Simulation summary

When the ordered Sn0.5Ge0.5Te(010) surface in Cm (film thickness 8.6 Å) is calculated with LDA (remark: doubtful: it includes the strain energy of another functional's geometry), the specific surface energy is 0.39 J/m^2.
When the SnSi2Ge3(010) surface in Imm2 (film thickness: 12.1 Å, termination: H) is calculated with SevenNet-l3i5 (machine-learned potential), the γ (relative to bulk and molecular H2) is 0.299 J/m^2.
When the InAlPSb(11-20) surface in R3m (film thickness 6.3 Å) is calculated with PBEsol (remark: doubtful: the gap is so narrow that the bands may be crossed or inverted), the calculated smallest valence-to-conduction band gap at the same k-point is 0.115 eV.
When NbMoAl10 in R-3 is calculated with PBE, the electronic density of states near the Fermi level (within about 0.4 eV) is 0.232 states/eV per atom.